{"compound": "free-standing (010) slab of polar orthorhombic (Pca21) HfO2 with 6 cation layers", "system": "polar axis c, 2×1 cell, bare, doped with 2 Gd for Hf and 1 O vacancy per 53 Å² cell, dopants in the outermost cation layer at the face with the higher vacuum level before doping", "method": "r²SCAN+rVV10", "remark": "not checked against measurements", "mean change on doping in the bond vectors of cation layer 1 (counted from the face with the higher vacuum level before doping) [Å]": 0.69, "mean change on doping in the bond vectors of cation layer 2 (counted from the face with the higher vacuum level before doping) [Å]": 0.26, "mean change on doping in the bond vectors of cation layer 3 (counted from the face with the higher vacuum level before doping) [Å]": 0.10, "mean change on doping in the bond vectors of cation layer 4 (counted from the face with the higher vacuum level before doping) [Å]": 0.02, "mean change on doping in the bond vectors of cation layer 5 (counted from the face with the higher vacuum level before doping) [Å]": 0.01, "mean change on doping in the bond vectors of cation layer 6 (counted from the face with the higher vacuum level before doping) [Å]": 0.00}
{"compound": "a free-standing (001) film of 6 cation layers cut from polar orthorhombic (Pca21) ZrO2", "system": "polar axis c, 1×2 cell, with 2 × (OH⁻ added on the positive face and H⁺ added on the negative face), doped with 1 La for Zr and 1 F for O per 53 Å² cell, dopants in the outermost cation layer at the polarization's negative face", "method": "r²SCAN+rVV10", "remark": "not checked against measurements", "mean change on doping in the bond vectors of cation layer 1 (counted from the polarization's positive face) [Å]": 0.00, "mean change on doping in the bond vectors of cation layer 2 (counted from the polarization's positive face) [Å]": 0.01, "mean change on doping in the bond vectors of cation layer 3 (counted from the polarization's positive face) [Å]": 0.02, "mean change on doping in the bond vectors of cation layer 4 (counted from the polarization's positive face) [Å]": 0.05, "mean change on doping in the bond vectors of cation layer 5 (counted from the polarization's positive face) [Å]": 0.18, "mean change on doping in the bond vectors of cation layer 6 (counted from the polarization's positive face) [Å]": 0.33}
{"compound": "free-standing (-111) slab of monoclinic (P21/c) Hf0.5Zr0.5O2 with 6 cation layers", "system": "Hf and Zr in alternate planes, with 2 H2O taken up on each face, doped with 1 Sr for Hf and 1 O vacancy per 44 Å² cell, dopants in the outermost cation layer at the face with the higher vacuum level before doping", "method": "r²SCAN+rVV10", "remark": "not checked against measurements; sensitive to the arrangement of H", "mean change on doping in the bond vectors of cation layer 1 (counted from the face with the higher vacuum level before doping) [Å]": 0.50, "mean change on doping in the bond vectors of cation layer 2 (counted from the face with the higher vacuum level before doping) [Å]": 0.11, "mean change on doping in the bond vectors of cation layer 3 (counted from the face with the higher vacuum level before doping) [Å]": 0.04, "mean change on doping in the bond vectors of cation layer 4 (counted from the face with the higher vacuum level before doping) [Å]": 0.01, "mean change on doping in the bond vectors of cation layer 5 (counted from the face with the higher vacuum level before doping) [Å]": 0.01, "mean change on doping in the bond vectors of cation layer 6 (counted from the face with the higher vacuum level before doping) [Å]": 0.01}
{"compound": "a free-standing (001) film of 6 cation layers cut from monoclinic (P21/c) HfO2", "system": "2×1 cell, bare, doped with 1 Al for Hf and 1 interstitial H per 53 Å² cell, dopants in the second cation layer", "method": "r²SCAN+rVV10", "remark": "not checked against measurements", "mean change on doping in the bond vectors of cation layer 1 (counted from the face near the dopants) [Å]": 0.15, "mean change on doping in the bond vectors of cation layer 2 (counted from the face near the dopants) [Å]": 0.20, "mean change on doping in the bond vectors of cation layer 3 (counted from the face near the dopants) [Å]": 0.04, "mean change on doping in the bond vectors of cation layer 4 (counted from the face near the dopants) [Å]": 0.01, "mean change on doping in the bond vectors of cation layer 5 (counted from the face near the dopants) [Å]": 0.00, "mean change on doping in the bond vectors of cation layer 6 (counted from the face near the dopants) [Å]": 0.00}
{"compound": "substrate-free alpha-Al2O3 film (R-3c corundum) with (01-12) orientation and 8 layers of cations", "system": "indexed on a 4.8 × 4.8 × 13.0 Å cell, 2×2 cell, bare, doped with 1 Y for Al per 97 Å² cell, dopants in the outermost cation layer", "method": "r²SCAN+rVV10", "remark": "not checked against measurements", "mean change on doping in the bond vectors of cation layer 1 (counted from the face near the dopants) [Å]": 0.14, "mean change on doping in the bond vectors of cation layer 2 (counted from the face near the dopants) [Å]": 0.06, "mean change on doping in the bond vectors of cation layer 3 (counted from the face near the dopants) [Å]": 0.02, "mean change on doping in the bond vectors of cation layer 4 (counted from the face near the dopants) [Å]": 0.01, "mean change on doping in the bond vectors of cation layer 5 (counted from the face near the dopants) [Å]": 0.00, "mean change on doping in the bond vectors of cation layer 6 (counted from the face near the dopants) [Å]": 0.00}
{"compound": "free-standing (111) slab of polar orthorhombic (Pca21) ZrO2 with 6 cation layers", "system": "polar axis c, with 1 × (OH⁻ added on the positive face and H⁺ added on the negative face), doped with 2 Al for Zr and 1 O vacancy per 46 Å² cell, dopants in the middle layers", "method": "r²SCAN+rVV10", "remark": "not checked against measurements", "mean change on doping in the bond vectors of cation layer 1 (counted from the polarization's positive face) [Å]": 0.02, "mean change on doping in the bond vectors of cation layer 2 (counted from the polarization's positive face) [Å]": 0.09, "mean change on doping in the bond vectors of cation layer 3 (counted from the polarization's positive face) [Å]": 0.57, "mean change on doping in the bond vectors of cation layer 4 (counted from the polarization's positive face) [Å]": 0.58, "mean change on doping in the bond vectors of cation layer 5 (counted from the polarization's positive face) [Å]": 0.35, "mean change on doping in the bond vectors of cation layer 6 (counted from the polarization's positive face) [Å]": 0.18}
{"compound": "free-standing (111) slab of monoclinic (P21/c) HfO2 with 6 cation layers", "system": "bare, doped with 1 La for Hf and 1 interstitial H per 49 Å² cell, dopants in the second cation layer", "method": "r²SCAN+rVV10", "remark": "not checked against measurements", "mean change on doping in the bond vectors of cation layer 1 (counted from the face near the dopants) [Å]": 1.00, "mean change on doping in the bond vectors of cation layer 2 (counted from the face near the dopants) [Å]": 0.40, "mean change on doping in the bond vectors of cation layer 3 (counted from the face near the dopants) [Å]": 0.08, "mean change on doping in the bond vectors of cation layer 4 (counted from the face near the dopants) [Å]": 0.02, "mean change on doping in the bond vectors of cation layer 5 (counted from the face near the dopants) [Å]": 0.00, "mean change on doping in the bond vectors of cation layer 6 (counted from the face near the dopants) [Å]": 0.00}
{"compound": "6-cation-layer unsupported (101) slab of anatase TiO2 (space group I41/amd)", "system": "2×1 cell, bare, doped with 2 Nd for Ti and 1 O vacancy per 39 Å² cell, dopants in the middle layers", "method": "r²SCAN+rVV10", "remark": "not checked against measurements", "mean change on doping in the bond vectors of cation layer 1 (counted from the surface, mean of both faces) [Å]": 0.05, "mean change on doping in the bond vectors of cation layer 2 (counted from the surface, mean of both faces) [Å]": 0.21, "mean change on doping in the bond vectors of cation layer 3 (counted from the surface, mean of both faces) [Å]": 0.70}